In4 Sn1 [C2/m, no. 12], biaxially strained by +1.5% in the (001) plane; DFT-HSE06 (remark: doubtful); strain energy 2.688 meV/atom
Sr2Ru2NiIrAs4 [C222], -3.6% biaxial strain in the (010) plane, other dimensions held; PET-OMat-S (machine-learned potential); strain energy 37.00 meV/atom; average in-plane normal stress (+ tensile, − compressive) -9.051 GPa
S2 Se1 Te2 Zn5 [Cm, no. 8], biaxially strained by -2% in the (001) plane; DFT-PBEsol; strain energy 5.744 meV/atom; average in-plane normal stress (+ tensile, − compressive) -2.032 GPa
Al3 As1 N1 P1 [Imm2, no. 44], -1% uniaxial strain parallel to [010]; PET-OMat-S (machine-learned potential); strain energy 0.834 meV/atom; σ (uniaxial, tension positive) -1.506 GPa